We ran AM05 on Co3GeSi (Cmcm) and found that its magnetic moment per atom is 0.25 μ_B/atom. When CdHgZn2Te4 (Pmm2) (Pm order with 62% unlike pairs) is calculated with MACE-MPA-0+D3(BJ) (machine-learned potential), the configurational energy relative to the ordered Pm structure containing 46% unlike pairs is 3.280 meV atom⁻¹. When CrTeBr (C2/m) is calculated with r²SCAN+rVV10, the magnetic moment per atom is 1.00 μ_B/atom. When NbMnPd6 (P4/mmm) (at 10 GPa) is calculated with SevenNet-l3i5 (machine-learned potential), the B0 is 204 GPa. We ran HSE06 on CaCdPH (P63mc) (+2% biaxial strain in the (0001) plane) and found that its atomic volume is 19.6 Å3/atom. We ran PET-MAD-S 1.6 (machine-learned potential) on OsGa2 (Fddd) and found that its atomic volume is 14.1 Å3/atom. We ran rVV10 on C8H7BrO2 (P-1) (at 8 GPa) and found that its lowest zone-center optical phonon frequency (negative if imaginary) is 72.80 cm-1. When Zr2IrCo (R-3m) is calculated with r2SCAN, the polycrystalline transverse sound velocity is 2.428 km/s and the Debye temperature from elastic constants is 313.8 K. We ran HSE06 on PbRuO3 (P21/m) and found that its Debye temperature from elastic constants is 277.8 K. We ran EV93 on bismuth arsenate (I41/amd) (on the lattice of BiTaO4) and found that its computed band gap is 3.40 eV. When Al5Ga2P6As (R3m) (at 1 GPa) is calculated with HSE06, the computed band gap is 2.03 eV. When cadmium tin phosphide chalcopyrite (+1.8% shear strain between [110] and [001]) is calculated with PBEsol, the reciprocal of the direction-averaged inverse hole effective mass is 0.087 m0, the E_strained − E_unstrained is 1.046 meV atom⁻¹ and the shear stress τ is 0.747 GPa.